With r2SCAN+U, we obtain for Ruddlesden-Popper Sr$_{3}$Co$_{2}$O$_{7}$ a g(E$_{F}$) of 0.077 per eV per atom.
Calculations on hexagonal O1 Sc3 Zn1 (P6$_{3}$/m) with r2SCAN yield a g(E$_{F}$) of 0.29 per eV per atom.
Calculations on orthorhombic Al4 Ir1 Rh1 Sc2 (Amm2) with r2SCAN yield a g(E$_{F}$) of 0.58 per eV per atom.
With r2SCAN, we obtain for orthorhombic Ag2 Ba1 Zn5 (Immm) a g(E$_{F}$) of 0.47 per eV per atom.
With r2SCAN, we obtain for tetragonal Cu1 La1 Si3 (I4mm) a g(E$_{F}$) of 0.39 per eV per atom.
With r2SCAN, we obtain for orthorhombic Fe1 Mn2 Sn1 (Imm2) a g(E$_{F}$) of 0.49 per eV per atom.
Calculations on La3Pd5Ge (Imma) with r2SCAN yield a g(E$_{F}$) of 0.45 per eV per atom.
Calculations on ScPt5Ge (P4/mmm) with r2SCAN yield a g(E$_{F}$) of 0.30 per eV per atom.